PBE0-D3(BJ)//ωB97X-D3(BJ) predicts that the gas-phase dissociation AlMe3(NH3) → AlMe2(NH3) + CH3 (remark: not checked against measurements) has a bond dissociation energy at 0 K of 3.51 eV.
B2GP-PLYP-D3(BJ)//ωB97X-D3(BJ) gives gas-phase TiHF fragmenting into TiF and atomic hydrogen (remark: not checked against measurements) a bond dissociation energy at 0 K of 2.75 eV.
B2GP-PLYP-D3(BJ)//ωB97X-D3(BJ) predicts that the gas-phase dissociation ZnMe(NC4H8) → Zn(NC4H8) + CH3 (ligand: pyrrolidino) (remark: not checked against measurements) has a bond dissociation energy at 0 K of 3.15 eV.
ωB97M-V//ωB97X-D3(BJ) predicts that gas-phase PdCl₂ fragmenting into PdCl and atomic chlorine (remark: not checked against measurements) has a bond dissociation energy at 0 K of 2.08 eV.
PBE0-D3(BJ)//ωB97X-D3(BJ) gives gas-phase HfF₂ fragmenting into HfF and atomic fluorine (remark: not checked against measurements; the spin-orbit correction may lower a closed shell slightly too much) a bond dissociation energy at 0 K of 6.58 eV.
PBE0-D3(BJ)//ωB97X-D3(BJ) predicts that the gas-phase dissociation TiCl2(NMe2) → TiCl(NMe2) + Cl (remark: not checked against measurements) has a bond dissociation energy at 0 K of 4.85 eV.
B2GP-PLYP-D3(BJ)//ωB97X-D3(BJ) predicts that the gas-phase dissociation OEt → HCHO + CH3 (parent molecule: ethoxyl radical) (remark: not checked against measurements; a structure keeps a stray imaginary mode) has a bond dissociation energy at 0 K of 0.46 eV.
PBE0-D3(BJ)//ωB97X-D3(BJ) gives gas-phase WHCl₂ fragmenting into WCl₂ and atomic hydrogen (remark: not checked against measurements; a ground state's spin is unsure) a bond dissociation energy at 0 K of 2.88 eV.
r²SCAN-D4//ωB97X-D3(BJ) predicts that the gas-phase dissociation Ru(CO)3(tBu-dad) → Ru(CO)3 + tBu-dad (tBu-dad: 1,4-di-tert-butyl-1,4-diazabutadiene) (remark: not checked against measurements) has a bond dissociation energy at 0 K of 2.95 eV.
ωB97M-V//ωB97X-D3(BJ) predicts that gas-phase MoH₂Cl₂ fragmenting into MoHCl₂ and atomic hydrogen (remark: not checked against measurements) has a bond dissociation energy at 0 K of 2.47 eV.
CCSD(T)//ωB97X-D3(BJ) predicts that the dissociation of gaseous Co(CO)₂ into Co(CO) and CO (remark: not checked against measurements) has a bond dissociation energy at 0 K of 1.94 eV.
B2GP-PLYP-D3(BJ)//ωB97X-D3(BJ) gives the dissociation of gaseous YCl₃(C₂H₄) into YCl₃ and C₂H₄ (remark: not checked against measurements) a bond dissociation energy at 0 K of 0.86 eV.
ωB97M-V//ωB97X-D3(BJ) gives the gas-phase dissociation InMe2(CH2Ph) → InMe2 + CH2Ph (remark: not checked against measurements) a bond dissociation energy at 0 K of 2.27 eV.
PBE0-D3(BJ)//ωB97X-D3(BJ) gives the gas-phase diatomic FeCl dissociating to Fe + Cl (remark: not checked against measurements; a ground state's spin is unsure) a bond dissociation energy at 0 K of 3.69 eV.
ωB97M-V//ωB97X-D3(BJ) gives the gas-phase dissociation GeEt2Cl2 → GeEtCl2 + C2H5 (remark: not checked against measurements) a bond dissociation energy at 0 K of 3.20 eV.
r²SCAN-D4//ωB97X-D3(BJ) predicts that the gas-phase dissociation AlH3(NMe3) → AlH3 + NMe3 (remark: not checked against measurements) has a bond dissociation energy at 0 K of 1.40 eV.